Compound, Theory, Remark, Result
glassy Hf0.7Ta0.16Si0.14O2.08, r2SCAN+rVV10, a learned potential made the glass, mean Born charge of Hf 4.99 e; mean Born charge of O -2.36 e; mean Born charge of Si 3.62 e; mean Born charge of Ta 5.62 e
"glassy HfAlOxNy (Hf:Al = 60:40, O:N = 59:41)", r2SCAN+rVV10, a learned potential made the glass, Cahill-Pohl minimum thermal conductivity at room temperature 1.0 W/mK; Cahill–Pohl κ_min in the high-temperature limit 1.2 W/mK; vL 5.42 km/s; transverse sound velocity 2.90 km/s
amorphous Si68La21Al11 oxynitride with 33% N, DFT-r2SCAN, a learned potential made the glass, ΔE_form -2.437 eV/atom
glassy Sn₁₆.₃In₁₀.₆Zn₆.₅Ga₄.₆O₆₂, r2SCAN with HSE06's shift, a learned potential made the glass, n(633 nm) 2.081
glassy Ti0.58Ta0.42O2.21, r2SCAN+rVV10, a learned potential made the glass, ion-clamped dielectric constant 5.05; static dielectric constant ε0 25.9
amorphous In7Se69Te24, DFT-r2SCAN, a learned potential made the glass, static dielectric constant ε0 17.392
glassy Ta0.84La0.16O2.34, r2SCAN+rVV10, a learned potential made the glass; this method failed its lab check; its conductivities tend to be low, Allen-Feldman thermal conductivity at 100 K 0.352 W/mK; Allen-Feldman thermal conductivity at 150 K 0.464 W/mK; Allen-Feldman thermal conductivity at 200 K 0.544 W/mK; Allen-Feldman thermal conductivity at 250 K 0.603 W/mK; Allen-Feldman thermal conductivity at 400 K 0.704 W/mK; Allen-Feldman thermal conductivity at 500 K 0.738 W/mK
non-crystalline Fe0.59Co0.21P0.2, DFT-r2SCAN, a learned potential made the glass, mass density 7.36 g cm⁻³
glassy Hf0.42Ti0.24Si0.19Al0.15O1.925, r2SCAN+rVV10, a learned potential made the glass, mass density 5.931 g cm⁻³; modulus of elasticity 121.199 GPa; average cation coordination number 5.429; avg. bond length 1.957 Å; per-atom formation energy -3.386 eV/atom
amorphous Si34Se37Te29, r2SCAN+rVV10, a learned potential made the glass; this method failed its lab check; its conductivities tend to be low, Allen-Feldman thermal conductivity at 600 K 0.145 W/mK
glassy Ge0.23As0.29Se0.24S0.24, r2SCAN+rVV10, a learned potential made the glass; this method failed its lab check; its conductivities tend to be low, Allen-Feldman thermal conductivity at 100 K 0.147 W/mK; Allen-Feldman thermal conductivity at 150 K 0.158 W/mK; Allen-Feldman thermal conductivity at 200 K 0.164 W/mK; Allen-Feldman thermal conductivity at 250 K 0.166 W/mK; Allen-Feldman thermal conductivity at 400 K 0.170 W/mK; Allen-Feldman thermal conductivity at 500 K 0.170 W/mK
glassy Ti0.33Bi0.31Ta0.24La0.12O1.905, r2SCAN+rVV10, a learned potential made the glass, ion-clamped dielectric constant 5.11; static dielectric constant ε0 31.2